| crystal | space group | system | experiment | method | result |
|---|---|---|---|---|---|
| monoclinic SrCaMg4Sb4 | P2/m, No. 10 | - | - | PBEsol+U | electron effective mass m* 0.29 m0 |
| orthorhombic Mo6BC3 | Amm2, No. 38 | - | - | PET-OMAD-S (machine-learned potential) | cell volume per atom 11 Å³/atom |
| trigonal Mg2ZnO3 | P-3m1, No. 164 | +2% biaxial strain in the (0001) plane, other dimensions held | - | PBEsol | lowest zone-center optical phonon frequency (negative if imaginary) 108.1 1/cm; average electronic part of the relative permittivity 3.563; long-wavelength index of refraction (isotropic average) 1.888; birefringence (ne − no) -0.002 |
| Sn2C3Si3 | Pm | - | - | r2SCAN | volumetric mass density 4.367 g/cm^3; avg. NN distance rNN 1.933 Å; lattice constant a 6.739 Å; lattice constant b 2.700 Å; length of lattice vector c 7.510 Å; conventional unit-cell parameter β 95.46 deg |
| SnSi3O8 | C2 | - | - | PBE | average distance from the Sn site to its 4 nearest neighbors 1.952 Å |
| cubic Mn3ZnC | Pm-3m, No. 221 | spins ferromagnetic | Mn3ZnC (cubic, Pm-3m): ordered moment = 1.6 μB (for Mn, ferromagnetic cubic phase, between 233 K and 380 K) | rSCAN | D(E) averaged from about 0.4 eV below to about 0.4 eV above EF 0.588 states/eV per atom; spin polarization near EF -0.02 %; maximum local spin moment 3.021 Bohr magnetons |
| trigonal Mg3Cd3S5Se | P3m1, No. 156 | - | - | PET-OMat-S (machine-learned potential) | K0 52 GPa |
| orthorhombic Ta2S5 | Cmmm, No. 65 | - | - | RPBE | D(E) averaged from about 0.2 eV below to about 0.2 eV above EF 0.503 states/eV per atom |
| cubic BaMn3Ni4O12 | Im-3, No. 204 | - | - | PBE+U | heat of formation -1.5 eV per atom |
| monoclinic InGa2Sb3 | Cm, No. 8 | - | - | PW91 | calculated energy gap 0.0 eV |
| tetragonal Ba2Co2OS2F2 | I4/mmm, No. 139 | - | - | RPBE | magnetization M 0.6 μ_B/atom |
| monoclinic ordered Hf0.25Ti0.75O2 | Cm, No. 8 | -2.25% biaxial strain in the (001) plane, other dimensions held | - | PET-OMAD-S (machine-learned potential) | energy difference ΔE with respect to the unstrained lattice 16.75 meV per atom; average of the two in-plane principal stresses (tension taken as positive) -8.860 GPa |
| monoclinic B2NAs | Pm, No. 6 | - | - | LDA | cell volume per atom 10 Å³/atom |
| wurtzite boron nitride | - | +2% biaxial strain in the (10-10) plane, other dimensions held | - | PBE | energy difference ΔE with respect to the unstrained lattice 14.51 meV per atom; average of the two in-plane principal stresses (tension taken as positive) 18.63 GPa |
| orthorhombic Ni2OSI2 | Pmm2, No. 25 | +3.6% shear strain between [010] and [001] | - | r2SCAN | D(E) averaged from about 0.2 eV below to about 0.2 eV above EF 0.505 states/eV per atom |
| tetragonal MnFeNi2 | P4/mmm, No. 123 | -3% biaxial strain in the (001) plane, other dimensions held | - | MACE-MPA-0 (machine-learned potential) | energy difference ΔE with respect to the unstrained lattice 22.67 meV per atom; average of the two in-plane principal stresses (tension taken as positive) -11.22 GPa |